{"compound": "Mg4Zn4As2Te3Se2", "space_group": "R3m", "method": "r2SCAN+rVV10", "crystallographic density Dx [g cm⁻³]": 5.13, "energy relative to competing phases [meV atom⁻¹]": 94, "cohesive energy of the solid [eV per atom]": 2.92}
{"compound": "Y6MoH6O6", "space_group": "R-3", "method": "r2SCAN+rVV10", "calculated band gap Eg [eV]": 0.75}
{"compound": "LiYMgN2", "space_group": "P3m1", "method": "r2SCAN", "formation energy per atom [eV per atom]": -1.22}
{"compound": "PbZrSiO₅", "space_group": "C2/c", "system": "substitutional nitrogen on the oxygen site", "method": "r2SCAN, against HSE06's band edges", "classical capture barrier [eV]": 1.85}
{"compound": "Cu₂NiSi", "space_group": "Cmce", "system": "(110) slab, without spin polarization", "method": "r2SCAN", "surface energy σ [J m-2]": 1.58}
{"compound": "Ti₁₃Nb₂Al₃Sb₉", "space_group": "P6₃/mcm", "method": "r2SCAN", "G [GPa]": 72, "Young modulus [GPa]": 182}
{"compound": "CsCuZrTe₃", "space_group": "Cmcm", "method": "r2SCAN", "bulk modulus K [GPa]": 27}
{"compound": "LiSr₂BiTe", "space_group": "P6₃/mmc", "method": "r2SCAN+rVV10", "calculated band gap Eg [eV]": 1.26}
{"compound": "Hf4Ta4GeSi8As3SeS3", "space_group": "P4mm", "method": "r2SCAN", "crystallographic density Dx [g cm⁻³]": 8.89, "energy relative to competing phases [meV atom⁻¹]": 86, "cohesive energy of the solid [eV per atom]": 5.72, "electronic DOS g(EF) [per eV per atom]": 0.24}
{"compound": "HgCdSeS", "space_group": "R3m", "method": "r2SCAN+rVV10", "crystallographic density Dx [g cm⁻³]": 6.53, "energy relative to competing phases [meV atom⁻¹]": 37, "cohesive energy of the solid [eV per atom]": 2.45}
{"compound": "Pd5Bi2", "space_group": "C2/m", "method": "r2SCAN", "formation energy per atom [eV per atom]": -0.26}
{"compound": "Bi₂AlIrO₆", "space_group": "R3̄", "system": "without spin polarization", "method": "r2SCAN", "V/N [Å^3/atom]": 11.7}
{"compound": "RbLiMg2Al2V4Si16O48", "space_group": "P-1", "method": "r2SCAN", "crystallographic density Dx [g cm⁻³]": 2.79, "energy relative to competing phases [meV atom⁻¹]": 31, "cohesive energy of the solid [eV per atom]": 6.19}
{"compound": "Pd₇PtIn₂Al₂", "space_group": "Pm", "system": "(001) slab", "method": "RPBE", "remark": "on the first side of (001), C next to Pd, O to In and Pd", "RPBE energy barrier for dissociative chemisorption of CO₂(g) [eV]": 2.08, "E_ads(dissociated CO₂, adjacent fragments, RPBE) [eV]": 1.61, "RPBE transition-state energy for CO₂ dissociation [eV]": 2.08}
{"compound": "K₃SiS₃", "space_group": "C2/m", "method": "HSE06", "formation energy per atom [eV per atom]": -1.25}
{"compound": "KLa₂Te₃", "space_group": "P6₃/mmc", "method": "r2SCAN+rVV10", "formation energy per atom [eV per atom]": -1.76}
{"compound": "Cu₂ZrSe₃", "space_group": "C2/m", "system": "(101̄) slab", "method": "r2SCAN", "surface energy σ [J m-2]": 0.32}
{"compound": "Sc₆B₈NF", "space_group": "P3m1", "method": "PBEsol", "crystallographic density Dx [g cm⁻³]": 3.82, "energy relative to competing phases [meV atom⁻¹]": 27, "electronic DOS g(EF) [per eV per atom]": 0.27}
{"compound": "MoZn₄In₇Sn₄Sb₁₅Br", "space_group": "P1", "method": "r2SCANh", "calculated band gap Eg [eV]": 0.36}
{"compound": "KPd₈Se₄Br₈", "space_group": "P4̄m2", "method": "r2SCAN", "G [GPa]": 6, "Young modulus [GPa]": 15}
{"compound": "ordered LaGe₀.₅Si₁.₅", "space_group": "Imm2", "method": "r2SCAN", "V/N [Å^3/atom]": 22.4}
{"compound": "GaBAs₂", "space_group": "I4̄2d", "system": "(211) slab", "method": "r2SCAN", "surface energy σ [J m-2]": 1.05}
{"compound": "ordered W₀.₅Mo₀.₅O₃", "space_group": "P1̄", "system": "(102) slab", "method": "r2SCAN+U+rVV10", "surface energy σ [J m-2]": 0.60}
{"compound": "MnGe", "space_group": "Pnma", "method": "r2SCAN", "V/N [Å^3/atom]": 14.3}